Calculations on Ga4Cr2O9 [P-3c1] with r2SCAN+U yield a bulk modulus B_0 of 235 GPa.
Calculations on rhombohedral MnTi₃Se₆ (0001) [R-3] with DFT (r2SCAN) yield an electron work function of 4.01 eV.
Calculations on Na2MgTe2 [Ibam] with r2SCAN+rVV10 yield a net magnetic moment μ of 0.00 Bohr magnetons per atom.
With r2SCAN+U, we obtain for monoclinic Li₅Fe₇O₁₂ [C2] a largest site-resolved magnetic moment of 3.94 Bohr magnetons, a magnetization of 0.00 T and an E(lowest non-FM order) − E(FM) of -126 meV per magnetic atom.
Calculations on tetragonal ordered In₀.₇₅Ga₀.₂₅P [I-42m] (temperature: 300) with Boltzmann equation in r2SCAN yield an orientationally averaged κ_lat at room temperature from r2SCAN of 42.18 W m⁻¹ K⁻¹, a minimum principal component of κ_ph(300 K) from the BTE at the r²SCAN level of 40.55 W m⁻¹ K⁻¹, a ratio of largest to smallest principal lattice thermal conductivity at room temperature from the phonon Boltzmann equation at the r²SCAN level of 1.06, a mean relative phonon linewidth at room temperature (r2SCAN) of 0.3 % and a coherence fraction κ_C/(κ_P + κ_C) at room temperature from r2SCAN BTE calculations of 0.12 %.
With r2SCAN with independent particles and HSE06's gap, at 589 nm, we obtain for tetragonal bismuth oxyselenide [I4/mmm] a Δn at 589 nm (for hν < direct E_g) of 0.701 and a refractive index at 589 nm (for photon energies below the direct gap) of 3.76.
Calculations on Al2Ge4O11 [P-1] with r2SCAN+rVV10 yield a lattice thermal conductivity along the a axis at room temperature from the Boltzmann transport equation with r2SCAN of 5.05 W m⁻¹ K⁻¹, a phonon thermal conductivity along b at room temperature from r²SCAN Boltzmann transport calculations of 6.12 W m⁻¹ K⁻¹, a c-axis lattice thermal conductivity at room temperature from the Boltzmann transport equation with r2SCAN of 3.54 W m⁻¹ K⁻¹, a thermal-conductivity-weighted median phonon mean free path at room temperature from r2SCAN BTE calculations of 9.2 nm, an isotopically pure average lattice thermal conductivity at room temperature (r2SCAN, BTE) of 5.05 W m⁻¹ K⁻¹ and a r2SCAN BTE 4ph share of heat-carrying phonon scattering at room temperature of 8.0 %.
With r2SCAN+rVV10, we obtain for TlAsO2 [Pca21] a ΔH_f of -1.17 eV/atom.
With DFT (r2SCAN), we obtain for monoclinic Tm₂Mo₃Si₄ (011) [P2₁/c] a specific surface energy of 2.09 J m⁻².
Calculations on triclinic SrCo₂(AsO₄)₂ [P-1] with r2SCAN+U yield a phonon mean free path at 50% cumulative lattice thermal conductivity at room temperature (BTE, r2SCAN+U) of 10.0 nm, a Γ_4ph/Γ_total of heat-carrying phonons at room temperature (r2SCAN+U, BTE) of 22.9 % and an enhancement of lattice thermal conductivity by isotopic purification at room temperature (r2SCAN+U) of 0.11 %.
With r2SCAN+rVV10, we obtain for the (01-12) surface of La3NiAu3 [R-3] (no spin) a specific surface energy of 1.04 J m⁻².
Calculations on tetragonal RbCuMnS₂ [I-4m2] with hybrid DFT (HSE06) (remark: without scattering by spins) yield a κ_L along a at room temperature (HSE06, BTE) of 1.81 W m⁻¹ K⁻¹, a lattice thermal conductivity along the b axis at room temperature from the Boltzmann transport equation with HSE06 of 1.81 W m⁻¹ K⁻¹, a κ_L,c (300 K, BTE, HSE06) of 0.89 W m⁻¹ K⁻¹, a mean phonon thermal conductivity κ_ph at room temperature for isotopically pure material (Boltzmann transport, HSE06) of 1.51 W m⁻¹ K⁻¹ and a lattice thermal conductivity along the most conductive direction at room temperature from the Boltzmann transport equation with HSE06 of 1.81 W m⁻¹ K⁻¹.